DFT results

Ni8SbP2 [C2/m] was studied in HSE, where its heat of formation equals -0.40 eV/atom.